Calculated properties

Cr3Ga4 [C2/m] by r²SCAN => 46 component of the elastic stiffness tensor in Voigt notation 8.9 GPa
C10H18Cu2N4O10 [P-1] by r2SCAN+rVV10 => 24 component of the elastic stiffness tensor in Voigt notation 0.9 GPa, 25 component of the elastic stiffness tensor in Voigt notation -3.4 GPa, 26 component of the elastic stiffness tensor in Voigt notation -4.7 GPa, 34 component of the elastic stiffness tensor in Voigt notation 7.9 GPa, 35 component of the elastic stiffness tensor in Voigt notation -1.4 GPa, 36 component of the elastic stiffness tensor in Voigt notation -3.9 GPa
C6H26As2Mn3N8S6 [P-1] by r2SCAN+rVV10 => 11 component of the elastic stiffness tensor in Voigt notation 41.1 GPa, 12 component of the elastic stiffness tensor in Voigt notation 10.7 GPa, 13 component of the elastic stiffness tensor in Voigt notation 15.5 GPa, 22 component of the elastic stiffness tensor in Voigt notation 34.9 GPa, 23 component of the elastic stiffness tensor in Voigt notation 17.5 GPa, 33 component of the elastic stiffness tensor in Voigt notation 44.3 GPa
Co2MnO6 [P-1] by r2SCAN+U+rVV10 => 44 component of the elastic stiffness tensor in Voigt notation 83.5 GPa, 55 component of the elastic stiffness tensor in Voigt notation 90.5 GPa, 66 component of the elastic stiffness tensor in Voigt notation 49.3 GPa, 14 component of the elastic stiffness tensor in Voigt notation -29.5 GPa, 15 component of the elastic stiffness tensor in Voigt notation -3.8 GPa, 16 component of the elastic stiffness tensor in Voigt notation 2.9 GPa
Ag2S2O7 [P-1] by r²SCAN => 11 component of the elastic stiffness tensor in Voigt notation 66.9 GPa, 12 component of the elastic stiffness tensor in Voigt notation 44.1 GPa, 13 component of the elastic stiffness tensor in Voigt notation 35.4 GPa, 22 component of the elastic stiffness tensor in Voigt notation 70.5 GPa, 23 component of the elastic stiffness tensor in Voigt notation 33.6 GPa, 33 component of the elastic stiffness tensor in Voigt notation 59.2 GPa
Sr2Mn3O8 [C2/m] by r2SCAN+U => 11 component of the elastic stiffness tensor in Voigt notation 202 GPa, 12 component of the elastic stiffness tensor in Voigt notation 73.1 GPa, 13 component of the elastic stiffness tensor in Voigt notation 99.9 GPa, 22 component of the elastic stiffness tensor in Voigt notation 223 GPa, 23 component of the elastic stiffness tensor in Voigt notation 106 GPa, 33 component of the elastic stiffness tensor in Voigt notation 230 GPa
LaCuGe2 [Cmcm] by r²SCAN => 11 component of the elastic stiffness tensor in Voigt notation 123 GPa, 12 component of the elastic stiffness tensor in Voigt notation 66.4 GPa, 13 component of the elastic stiffness tensor in Voigt notation 55.1 GPa, 22 component of the elastic stiffness tensor in Voigt notation 153 GPa, 23 component of the elastic stiffness tensor in Voigt notation 78.7 GPa, 33 component of the elastic stiffness tensor in Voigt notation 127 GPa
Sr4BiPO [I4mm] by r2SCAN+rVV10 => 11 component of the elastic stiffness tensor in Voigt notation 93.1 GPa, 12 component of the elastic stiffness tensor in Voigt notation 27.4 GPa, 13 component of the elastic stiffness tensor in Voigt notation 23.4 GPa, 33 component of the elastic stiffness tensor in Voigt notation 79.9 GPa, 44 component of the elastic stiffness tensor in Voigt notation 27.7 GPa, 66 component of the elastic stiffness tensor in Voigt notation 34.1 GPa
ScMo4 [I4/m] by r²SCAN => 16 component of the elastic stiffness tensor in Voigt notation -6.8 GPa
La2GeB2O8 [Pbcn] by r²SCAN => 44 component of the elastic stiffness tensor in Voigt notation 65.9 GPa, 55 component of the elastic stiffness tensor in Voigt notation 60.7 GPa, 66 component of the elastic stiffness tensor in Voigt notation 69.4 GPa
Y2Pt9Sn [P4/mmm] by r²SCAN => 11 component of the elastic stiffness tensor in Voigt notation 266 GPa, 12 component of the elastic stiffness tensor in Voigt notation 161 GPa, 13 component of the elastic stiffness tensor in Voigt notation 163 GPa, 33 component of the elastic stiffness tensor in Voigt notation 268 GPa, 44 component of the elastic stiffness tensor in Voigt notation 89.2 GPa, 66 component of the elastic stiffness tensor in Voigt notation 85.9 GPa
Hf3RhIr2 [P4/mmm] by r²SCAN => 11 component of the elastic stiffness tensor in Voigt notation 263 GPa, 12 component of the elastic stiffness tensor in Voigt notation 227 GPa, 13 component of the elastic stiffness tensor in Voigt notation 144 GPa, 33 component of the elastic stiffness tensor in Voigt notation 333 GPa, 44 component of the elastic stiffness tensor in Voigt notation 62.5 GPa, 66 component of the elastic stiffness tensor in Voigt notation 64.1 GPa
Y3PdTe2 [C2/m] by r2SCAN+rVV10 => 46 component of the elastic stiffness tensor in Voigt notation 12.9 GPa
C10H10Br6N2O2U [P-1] by r2SCAN+rVV10 => 45 component of the elastic stiffness tensor in Voigt notation -3.1 GPa, 46 component of the elastic stiffness tensor in Voigt notation 3.8 GPa, 56 component of the elastic stiffness tensor in Voigt notation -1.9 GPa
NdPS4 [I4_1/acd] by r²SCAN => 11 component of the elastic stiffness tensor in Voigt notation 60.8 GPa, 12 component of the elastic stiffness tensor in Voigt notation 25.8 GPa, 13 component of the elastic stiffness tensor in Voigt notation 26.6 GPa, 33 component of the elastic stiffness tensor in Voigt notation 87.9 GPa, 44 component of the elastic stiffness tensor in Voigt notation 22.7 GPa, 66 component of the elastic stiffness tensor in Voigt notation 18.4 GPa
La4Ni3In16 [P4/mmm] by r²SCAN => 11 component of the elastic stiffness tensor in Voigt notation 120 GPa, 12 component of the elastic stiffness tensor in Voigt notation 38.0 GPa, 13 component of the elastic stiffness tensor in Voigt notation 40.9 GPa, 33 component of the elastic stiffness tensor in Voigt notation 118 GPa, 44 component of the elastic stiffness tensor in Voigt notation 23.9 GPa, 66 component of the elastic stiffness tensor in Voigt notation 40.1 GPa
Na2PtBr6 [R-3] by r2SCAN+rVV10 => 15 component of the elastic stiffness tensor in Voigt notation 3.6 GPa
FePd6Al [Cmmm] by r²SCAN => 44 component of the elastic stiffness tensor in Voigt notation 75.4 GPa, 55 component of the elastic stiffness tensor in Voigt notation 81.3 GPa, 66 component of the elastic stiffness tensor in Voigt notation 91.1 GPa
Sr4Ca3Au2 [C2/m] by r²SCAN => 11 component of the elastic stiffness tensor in Voigt notation 31.1 GPa, 12 component of the elastic stiffness tensor in Voigt notation 15.1 GPa, 13 component of the elastic stiffness tensor in Voigt notation 13.5 GPa, 22 component of the elastic stiffness tensor in Voigt notation 36.0 GPa, 23 component of the elastic stiffness tensor in Voigt notation 14.8 GPa, 33 component of the elastic stiffness tensor in Voigt notation 29.6 GPa
NiSc2B4O10 [P2_1/c] by r2SCAN+U => 11 component of the elastic stiffness tensor in Voigt notation 396 GPa, 12 component of the elastic stiffness tensor in Voigt notation 104 GPa, 13 component of the elastic stiffness tensor in Voigt notation 104 GPa, 22 component of the elastic stiffness tensor in Voigt notation 364 GPa, 23 component of the elastic stiffness tensor in Voigt notation 133 GPa, 33 component of the elastic stiffness tensor in Voigt notation 462 GPa
V5GaC2 [Immm] by r²SCAN => 44 component of the elastic stiffness tensor in Voigt notation 100 GPa, 55 component of the elastic stiffness tensor in Voigt notation 141 GPa, 66 component of the elastic stiffness tensor in Voigt notation 76.6 GPa
NbCo3Ga2 [P4/mmm] by r²SCAN => 11 component of the elastic stiffness tensor in Voigt notation 224 GPa, 12 component of the elastic stiffness tensor in Voigt notation 99.0 GPa, 13 component of the elastic stiffness tensor in Voigt notation 141 GPa, 33 component of the elastic stiffness tensor in Voigt notation 243 GPa, 44 component of the elastic stiffness tensor in Voigt notation 124 GPa, 66 component of the elastic stiffness tensor in Voigt notation 103 GPa
Ba3RhO5 [P4/mbm] by r²SCAN => 11 component of the elastic stiffness tensor in Voigt notation 110 GPa, 12 component of the elastic stiffness tensor in Voigt notation 48.1 GPa, 13 component of the elastic stiffness tensor in Voigt notation 60.9 GPa, 33 component of the elastic stiffness tensor in Voigt notation 146 GPa, 44 component of the elastic stiffness tensor in Voigt notation 17.8 GPa, 66 component of the elastic stiffness tensor in Voigt notation 42.5 GPa
ScPd6Sn2 [C2/m] by r²SCAN => 46 component of the elastic stiffness tensor in Voigt notation 3.4 GPa
Sc8Co2Sn [C2/m] by r²SCAN (remark: elastically unstable) => 46 component of the elastic stiffness tensor in Voigt notation 16.5 GPa
K4Eu2UGe4O16 [P-1] by r²SCAN => 45 component of the elastic stiffness tensor in Voigt notation 4.5 GPa, 46 component of the elastic stiffness tensor in Voigt notation 2.4 GPa, 56 component of the elastic stiffness tensor in Voigt notation 3.1 GPa
Ir2Si3 [P63/mmc] by r²SCAN => 11 component of the elastic stiffness tensor in Voigt notation 263 GPa, 12 component of the elastic stiffness tensor in Voigt notation 214 GPa, 13 component of the elastic stiffness tensor in Voigt notation 121 GPa, 33 component of the elastic stiffness tensor in Voigt notation 460 GPa, 44 component of the elastic stiffness tensor in Voigt notation 97.7 GPa
monoclinic LaTaO4 by r²SCAN => 44 component of the elastic stiffness tensor in Voigt notation 109 GPa, 55 component of the elastic stiffness tensor in Voigt notation 48.9 GPa, 66 component of the elastic stiffness tensor in Voigt notation 30.6 GPa, 15 component of the elastic stiffness tensor in Voigt notation -0.8 GPa, 25 component of the elastic stiffness tensor in Voigt notation 7.4 GPa, 35 component of the elastic stiffness tensor in Voigt notation -20.3 GPa
MgH2P2O6·4H2O [P-1] by r2SCAN+rVV10 => 44 component of the elastic stiffness tensor in Voigt notation 28.4 GPa, 55 component of the elastic stiffness tensor in Voigt notation 15.9 GPa, 66 component of the elastic stiffness tensor in Voigt notation 7.8 GPa, 14 component of the elastic stiffness tensor in Voigt notation 4.2 GPa, 15 component of the elastic stiffness tensor in Voigt notation 1.2 GPa, 16 component of the elastic stiffness tensor in Voigt notation 7.2 GPa
Cu2InAlSe2S2 [C2] by r²SCAN => 11 component of the elastic stiffness tensor in Voigt notation 120 GPa, 12 component of the elastic stiffness tensor in Voigt notation 61.0 GPa, 13 component of the elastic stiffness tensor in Voigt notation 37.6 GPa, 22 component of the elastic stiffness tensor in Voigt notation 97.4 GPa, 23 component of the elastic stiffness tensor in Voigt notation 61.1 GPa, 33 component of the elastic stiffness tensor in Voigt notation 117 GPa
ScMn2Ge2 [I4/mmm] by r²SCAN => 11 component of the elastic stiffness tensor in Voigt notation 114 GPa, 12 component of the elastic stiffness tensor in Voigt notation 56.2 GPa, 13 component of the elastic stiffness tensor in Voigt notation 51.7 GPa, 33 component of the elastic stiffness tensor in Voigt notation 190 GPa, 44 component of the elastic stiffness tensor in Voigt notation 49.5 GPa, 66 component of the elastic stiffness tensor in Voigt notation 54.8 GPa
Ba4O3F2 [C2/m] by r²SCAN => 46 component of the elastic stiffness tensor in Voigt notation -3.9 GPa